DFT results

formula & case & theory & remark & result \\
\hline
amorphous SiO$_2$ with 4.1 OH/nm² & MoO2Cl2 adsorbed on a full inhibitor layer of dichlorodimethylsilane (bound by SiMe2Cl2 + H* → SiC2H6Cl* + HCl; 2.8 per nm²), lateral cell area 1.45 nm², under 10 Pa of gas & transition-state theory on ωB97M-V//r2SCAN+rVV10 & not checked against measurements; one patch of a glass that a learned potential made; the slab has a lower form; with estimated vibrations & log10 of the equilibrium fractional coverage of the molecular (non-dissociated) precursor state at 400 °C, ignoring its reactions -9.8 \\
amorphous Al$_2$O$_3$ with 7.2 OH/nm² & MoOF4 adsorbed on a full inhibitor layer of aniline (bound by aniline + OH* → C6H6N* + H2O; 4.5 per nm²), less one molecule per cell,, lateral cell area 1.11 nm², under 10 Pa of gas & transition-state theory on r2SCAN+rVV10 & not checked against measurements; one patch of a glass that a learned potential made; the adsorbed precursor has a lower state, perhaps behind a barrier; the slab has a lower form; with estimated vibrations & log10 of the equilibrium fractional coverage of the molecular (non-dissociated) precursor state at 400 °C, ignoring its reactions -5.3 \\
amorphous HfO$_2$ with 6.7 OH/nm² & dichlorobis(cyclopentadienyl)hafnium adsorbed on a full inhibitor layer of aniline (bound by aniline + OH* → C6H6N* + H2O; 4.2 per nm²), less one molecule per cell,, lateral cell area 1.19 nm², under 10 Pa of gas & transition-state theory on HSE06-D3(BJ)//r2SCAN+rVV10 & not checked against measurements; one patch of a glass that a learned potential made; with estimated vibrations & log10 of the equilibrium fractional coverage of the molecular (non-dissociated) precursor state at 250 °C, ignoring its reactions -4.7 \\
bare TiN(100) slab & RuO4 adsorbed on a full inhibitor layer of ethanol (bound by EtOH → C2H5O* + ½ H2; 6.7 per nm²), less one molecule per cell,, lateral cell area 1.78 nm², under 10 Pa of gas & transition-state theory on optB88-vdW//r2SCAN+rVV10 & not checked against measurements; with estimated vibrations & log10 of the equilibrium fractional coverage of the molecular (non-dissociated) precursor state at 250 °C, ignoring its reactions 0.0 \\